Computed values

[ωB97M-V/SMD//B3LYP-D4] acid hydrolysis of the Si–Br bond in Si(SiH3)3–Br (a cluster model of halogen-etched silicon) by H3O⁺ in aqueous solution, 1 extra explicit H2O, etchant concentration 1 mol/L, stepwise via adduct (remark: this method missed its lab check; the change with temperature is unreliable; rough, as its top isn't a saddle; with so few waters the barrier may be far off): Gibbs energy barrier at 80 °C (largest rise from the reactants or any minimum reached first) = 124.6 kJ/mol, log10 of the Eyring rate per bond in s⁻¹ (80 °C, 1 mol/L of etchant) = -5.6, Gibbs energy barrier at 160 °C (largest rise from the reactants or any minimum reached first) = 136.9 kJ/mol, log10 of the Eyring rate per bond in s⁻¹ (160 °C, 1 mol/L of etchant) = -3.6
[DFT (LDA)] TiO2:Ga (rutile, 2 Ga_Ti + 1 V_O in 8 f.u.), (101) epilayer commensurately strained on RuO2, most stable atomic arrangement identified, sp. gr. P1 (remark: not checked against measurements; for one orientation of the dopants; the film keeps a shear from its dopants' order): strain imposed on the film's plane through the basal lattice constant (positive if tensile) = -2.62 %, strain imposed on the film's plane through lattice constant c (positive if tensile) = 4.46 %
[DFT-PBEsol] α-cristobalite SiO2(101) surface with 4.9 single silanol groups per nm², band of the Si-O stretch of OH bonded to Si (one mode per cell) at the reacting site after the step O-SiMe3* + InMe3 → O-InMe2* + SiMe4 (earlier: SiMe3(NMe2) binds at O-H and loses NMe2 as HNMe2), in-plane cell area of 1.6 nm² (remark: another conformer than in r2SCAN+rVV10; the product may have lower forms): mean length of the stretching bonds = 1.638 Å
[r2SCAN-D4/SMD//B3LYP-D4] the aqueous cleavage of the Si-O bond of Si(OH)3-OH by water (helped by HF), 3 further explicit waters, etchant at 1 mol/L, associative path (remark: this method missed its lab check; in ωB97M-V/SMD it lies below a neighboring minimum, so is no barrier from that side): Gibbs energy of the second transition state relative to the separated reactants (H transfer, 25 °C) = 64.1 kJ/mol, Gibbs energy of the third transition state relative to the separated reactants (H transfer, 25 °C) = 65.2 kJ/mol, Gibbs energy of the fourth transition state relative to the separated reactants (Si-O breaks and H transfer, 25 °C) = 59.0 kJ/mol
[r2SCAN+rVV10] a (111) superlattice of perovskite SrZrO3 and BaZrO3, 2 and 2 cation planes in turn, stress-free, space group P-1, pseudocubic axes a ≤ b ≤ c (remark: this method missed its lab check): soft-mode frequency along a = 131 cm-1, soft-mode frequency along b = 76 cm-1, soft-mode frequency along c = 76 cm-1, soft-mode share of the ionic permittivity along a = 0.24, soft-mode share of the ionic permittivity along b = 0.19, soft-mode share of the ionic permittivity along c = 0.17
[HSE06-D3(BJ)//r2SCAN+rVV10] clean amorphous Al2O3 surface, etch step *Al + *OH + HCl(g) → *Al-Cl + H2O(g) (HCl turning OH into H2O; once the site has reacted with 1 HCl), at a site with one Al that starts bonded to O at 1.78, O at 1.79, O at 1.86, O at 1.89 and O at 1.90 Å, 1.11 nm² cell (remark: one patch of a glass that a learned potential made): computed gap of the thin slab with its surface states (before the step) = 5.37 eV, highest occupied level of the slab (before the step, relative to vacuum) = -8.25 eV, lowest unoccupied level of the slab (before the step, relative to vacuum) = -2.89 eV, computed gap of the thin slab with its surface states (at the transition state) = 5.44 eV, computed gap of the thin slab with its surface states (after the step, with any gaseous product gone) = 5.40 eV, highest occupied level of the slab (after the step, with any gaseous product gone, relative to vacuum) = -8.49 eV
[PBEsol on HSE06 geometries] hafnium(IV) oxide (Pca21, #29), complex of a substitutional Ti impurity at the Hf site and a substitutional F impurity at the O site (Ti_Hf–F_O), defect charge -1, spin quantum number 1, O lattice site coordinated to 3 Hf, ⟨d⟩ = 2.10 Å, point symmetry approx. C1 (remark: the electron may be partly the host's own): net spin on all the F atoms = 0.04 electrons, net spin on all the Hf atoms = 0.20 electrons, net spin on all the O atoms = 0.28 electrons, net spin on all the Ti atoms = 1.48 electrons
[DFT-r2SCAN] C11b MoSi2(110) / 4 atomic planes of bcc W(110) / C11b MoSi2(110) junction, layers given from bottom to top, coincidence supercell of 4:10:4 surface cells, strain ≤ 0.7%, close-packed directions rotated by 4° then 4° from one crystal to the next (remark: an idealized interface): interlayer spacing (between the W and the upper MoSi2) = 2.32 Å, shortest W-Si distance (between the W and the upper MoSi2) = 2.60 Å, shortest W-Mo distance (between the W and the upper MoSi2) = 2.73 Å
[RPBE] Mg substituting for Ni at the Σ3 (111)[1-10] symmetric tilt grain boundary in CsCl-type NiAl, one solute atom per 0.57 nm² (remark: not checked against measurements; the fracture surfaces are metastable): Rice-Wang change in the work of separation per solute atom (negative if embrittling) (solute at its most stable site on either fracture surface) = -1.59 eV
[r2SCAN+rVV10] a shorted capacitor of polar (Pca21) Hf0.5Zr0.5O2 (001) between Ag(110) electrodes, 8 cation planes thick, ordered alloy, fcc Ag strained to fit the film, abrupt single-domain model, polarization counted from cubic fluorite, planes counted from the interface that the polarization points away from (remark: not checked against measurements; the electrode is strained by up to 6.8%; an electrode reconstructed): out-of-plane polar cation-anion offset in cation plane 2 = 0.28 Å, out-of-plane polar cation-anion offset in cation plane 3 = 0.26 Å, out-of-plane polar cation-anion offset in cation plane 4 = 0.27 Å, out-of-plane polar cation-anion offset in cation plane 5 = 0.28 Å, out-of-plane polar cation-anion offset in cation plane 6 = 0.28 Å, out-of-plane polar cation-anion offset in cation plane 7 = 0.32 Å
[DFT-r2SCAN] Ni2Al3 (P-3m1, #164), substitutional Ir impurity at the Al site (Ir_Al), lowest-energy inequivalent site: Bader charge of Ir = -1.76 e, magnetic moment of Ir = 0 μB, relaxation volume = 0.3 Å³, shortest Ir-Ni distance = 2.51 Å, shortest Ir-Al distance = 2.60 Å
[DFT-HSE06] silicon vacancy close to the Si(001)/Si2N2O interface, 5.0 Å past interface 2 into silicon, position bonded to 4 Si, electron chemical potential at the Si VBM, atomic chemical potential from Si (remark: one site in one model; a nearby site is lower; a lower state of another sort isn't counted; not checked against measurements): formation energy (charge -1) = 4.18 eV
[ωB97M-V/SMD//B3LYP-D4] second transition state in the aqueous cleavage of the Si-O bond of Si(OH)F2-OSi(OH)3 (a cluster model of SiO2) by HF with H3PO4, 3 further explicit waters, etchant at 1 mol/L, its parts already together, associative path; at this point: H transfer: Si-O Wiberg bond order (bond to the leaving group) = 0.40, intrinsic atomic orbital charge on the central Si = 2.02 e, intrinsic atomic orbital charge on the leaving O = -0.91 e
[DFT-HSE06] beta-Ga2O3 (C2/m), Tc on Ga's site, charge +1, spin 3/2, on the Ga site with 6 O at a mean 2.00 Å, about Cs symmetry, nucleus: Tc with 6 O at 1.97 to 2.05 Å, part of the defect and with the most spin: net spin on the atom (in its Voronoi cell) = 2.429 electrons, net s spin on the atom (in its PAW sphere) = 0.011 electrons, net p spin on the atom (in its PAW sphere) = 0.008 electrons, net d spin on the atom (in its PAW sphere) = 2.315 electrons, net f spin on the atom (in its PAW sphere) = 0.002 electrons
[DFT-r2SCAN] rutile SnO2 (P42/mnm), vanadium (V, which isn't a vacancy) on Sn's site, net spin 1 μB at charge 0 and 2 μB at charge -1 (remark: one charge would lose its carrier to a band; such values missed their lab check): relaxation energy (charge 0, from the geometry of charge -1) = 0.76 eV, Huang Rhys factor (charge 0, from the geometry of charge -1) = 11, effective phonon energy (charge 0, along the 0/-1 configuration coordinate) = 66 meV, effective phonon energy (charge -1, along the 0/-1 configuration coordinate) = 64 meV, emission width at 0 K (hole capture at charge -1) = 0.54 eV
[r2SCAN ΔSCF on r2SCAN+rVV10 geometries] clean 4H-SiC(11-20) surface, N atom (bonded to 2 H and C, and to Si of the surface) of intact adsorbed aniline, adsorbed at an areal density of 0.93/nm²: core-level N 1s binding energy (from the vacuum level of the adsorbate-free surface, calibrated to one measured line) = 405.72 eV